Computed values

1. argyrodite Li6PO5Br, under biaxial strain of +1.5% in the (001) plane: HSE06 hybrid DFT calculated band gap 7.0 eV
2. Y3Ru2Zn4 in #12, biaxially strained by +3% in the (001) plane, cell otherwise fixed: HSE06 hybrid DFT calculated band gap 0.0 eV
3. LaSH in #187, under 12 GPa: PBEsol+D3(BJ) calculated band gap 1.8 eV
4. La4PtO8 in #65, lattice fixed to that of La4NiO8: DFT (PBEsol) calculated band gap 1.4 eV
5. SrO6Br2 in #15: HSE06 hybrid DFT calculated band gap 6.0 eV
6. Ti3Pt2NiSi3 in #156, uniaxial ε_[11-20] = +2%, ε⊥ = 0: LAK calculated band gap 1.0 eV
7. PuCo3 in R-3m, +1.5% biaxial strain in the (0001) plane: WC (remark: doubtful) calculated band gap 0.0 eV
8. C10H5Cl2NO2 in #2, under 2 GPa: evGW0@r2SCAN calculated band gap 5.0 eV